DFT results

* HgCN2 (P21/c), +1.5% biaxial strain in the (010) plane: rVV10 energy relative to the unstrained cell 1.380 meV/atom, mean in-plane stress, positive in tension 0.914 GPa
* NaInSe2 (sodium indium selenide) (P-3m1), -3% biaxial strain in the (0001) plane: PBEsol energy relative to the unstrained cell 15.54 meV/atom, mean in-plane stress, positive in tension -3.641 GPa
* SiGe (P3m1), +4.5% biaxial strain in the (0001) plane, other dimensions held: PET-MAD-S 1.6 (machine-learned potential) energy relative to the unstrained cell 48.34 meV/atom, mean in-plane stress, positive in tension 7.298 GPa
* intermetallic AlSn3Cu2 (Fmm2), -2.4% uniaxial strain along [010]: MACE-MPA-0 (machine-learned potential) energy relative to the unstrained cell 1.842 meV/atom, uniaxial stress, positive in tension -1.230 GPa
* MgCdS2 (magnesium cadmium sulfide) (P-4m2), -3.6% biaxial strain in the (001) plane: mBEEF energy relative to the unstrained cell 12.30 meV/atom, mean in-plane stress, positive in tension -2.133 GPa
* In6NP4As (R3), +2% biaxial strain in the (0001) plane: PBEsol energy relative to the unstrained cell 8.144 meV/atom, mean in-plane stress, positive in tension 2.656 GPa
* Ga2Te3 (gallium telluride) (I41md), -0.75% biaxial strain in the (001) plane: optPBE-vdW energy relative to the unstrained cell 0.766 meV/atom, mean in-plane stress, positive in tension -0.407 GPa
* SnSi7 (tin silicide) (Cm), -0.8% biaxial strain in the (001) plane: PBEsol energy relative to the unstrained cell 1.461 meV/atom, mean in-plane stress, positive in tension -1.368 GPa
* Mg3MoP4 (magnesium molybdenum phosphide) (Pmn21), +0.5% uniaxial strain along [100]: PET-OMAD-S (machine-learned potential) energy relative to the unstrained cell 0.047 meV/atom, uniaxial stress, positive in tension 0.133 GPa
* Ba2CdTeO6 (R-3), +2.4% biaxial strain in the (0001) plane: SevenNet-0+D3(BJ) (machine-learned potential) energy relative to the unstrained cell 9.255 meV/atom, mean in-plane stress, positive in tension 4.091 GPa
* tetragonal HfO2, -2.4% biaxial strain in the (100) plane: PBEsol energy relative to the unstrained cell 13.03 meV/atom, mean in-plane stress, positive in tension -8.315 GPa
* GaAlP2 (gallium aluminum phosphide) (P3m1), +3% uniaxial strain along [11-20]: LDA energy relative to the unstrained cell 7.113 meV/atom, uniaxial stress, positive in tension 3.783 GPa
* zinc-blende ZnS (F-43m), +2.25% shear strain between [110] and [001]: SevenNet-0+D3(BJ) (machine-learned potential) energy relative to the unstrained cell 1.304 meV/atom, shear stress 0.955 GPa
* GeSi3 (R3m), +1.6% biaxial strain in the (0001) plane, other dimensions held: LDA energy relative to the unstrained cell 7.095 meV/atom, mean in-plane stress, positive in tension 3.330 GPa
* Al2Te5 (Cmc21), +1% biaxial strain in the (001) plane: r²SCAN+D3(BJ) energy relative to the unstrained cell 1.135 meV/atom, mean in-plane stress, positive in tension 0.541 GPa
* CuS (P63mc), -2.4% biaxial strain in the (0001) plane: PBEsol (remark: doubtful) energy relative to the unstrained cell 7.359 meV/atom
* Al5As2Sb3 (R-3m), -3% biaxial strain in the (11-20) plane, other dimensions held: PET-OMAD-S (machine-learned potential) energy relative to the unstrained cell 20.03 meV/atom, mean in-plane stress, positive in tension -5.740 GPa
* In2CdF4 (indium cadmium fluoride) (I4/mmm), +3.6% biaxial strain in the (001) plane: LDA energy relative to the unstrained cell 14.30 meV/atom, mean in-plane stress, positive in tension 3.881 GPa
* InGaAl2Sb2As2 (Cm), +2.4% uniaxial strain along [010]: PBEsol energy relative to the unstrained cell 3.653 meV/atom, uniaxial stress, positive in tension 1.783 GPa
* anatase TiO2 (I41/amd), +1.5% uniaxial strain along [100]: PET-MAD-S 1.6+D3(BJ) (machine-learned potential) energy relative to the unstrained cell 1.754 meV/atom, uniaxial stress, positive in tension 3.417 GPa
* Cu3AgCl4 (copper silver chloride) (I-42m), +1.6% biaxial strain in the (001) plane: PBEsol energy relative to the unstrained cell 0.792 meV/atom, mean in-plane stress, positive in tension 0.399 GPa
* intermetallic RuIn3 (P42/mnm), +2.4% biaxial strain in the (110) plane: PBEsol energy relative to the unstrained cell 13.45 meV/atom, mean in-plane stress, positive in tension 3.927 GPa
* Ag2ZnSnS4 (I-42m), -0.5% biaxial strain in the (110) plane: PET-OMAD-S (machine-learned potential) energy relative to the unstrained cell 0.327 meV/atom, mean in-plane stress, positive in tension -0.492 GPa
* β-Ga2O3 (C2/m), -1.2% biaxial strain in the (100) plane: r2SCAN energy relative to the unstrained cell 2.489 meV/atom, mean in-plane stress, positive in tension -3.182 GPa
* Y2AlInO6 (yttrium aluminum indium oxide) (Cm), -2% biaxial strain in the (100) plane: PBEsol energy relative to the unstrained cell 8.888 meV/atom, mean in-plane stress, positive in tension -5.714 GPa
* 2H-Si, +1% uniaxial strain along [0001], other dimensions held: LDA energy relative to the unstrained cell 1.316 meV/atom, uniaxial stress, positive in tension 2.133 GPa
* AuGaSe2 (P42/m), +1% biaxial strain in the (110) plane: PBEsol energy relative to the unstrained cell 0.600 meV/atom, mean in-plane stress, positive in tension 0.327 GPa
* Ga2AlSb3 (gallium aluminum antimonide) (I-4m2), +3.6% uniaxial strain along [100]: PET-OMat-S (machine-learned potential) energy relative to the unstrained cell 8.372 meV/atom, uniaxial stress, positive in tension 2.402 GPa
* LaMoN3 (lanthanum molybdenum nitride) (Pmc21), -1.6% uniaxial strain along [010]: PBEsol energy relative to the unstrained cell 2.455 meV/atom, uniaxial stress, positive in tension -3.935 GPa
* Au2HgGeTe4 (I-42m), +1% uniaxial strain along [100]: HSE06 energy relative to the unstrained cell 0.302 meV/atom, uniaxial stress, positive in tension 0.315 GPa
* KNa2BiBr6 (R3), +0.8% biaxial strain in the (0001) plane: PBEsol energy relative to the unstrained cell 0.292 meV/atom, mean in-plane stress, positive in tension 0.175 GPa
* NaLiCdTiO4 (I-4), +3% biaxial strain in the (001) plane: PBEsol energy relative to the unstrained cell 3.012 meV/atom, mean in-plane stress, positive in tension 1.194 GPa